According to r2SCAN+rVV10, a Ti atom (in Cl3Ti; bonded to 3 Cl, and to 3 Ag of the surface) of the adsorbed product of the step TiCl4 → TiCl3* + Cl* on pristine silver (111) substrate (coverage 0.87 per nm²) (remark: the product may have lower forms) has a distance from Ti to its nearest bonded Cl neighbour of 2.19 angstrom, a longest Ti–Cl bond length of 2.22 angstrom, a minimum adsorbate–substrate bond length d(Ti–Ag) of 2.70 angstrom, a longest Ti–Ag(surf) bond length of 3.27 angstrom and a height h above the top non-H atom of the adsorbate-free slab of 2.4 angstrom.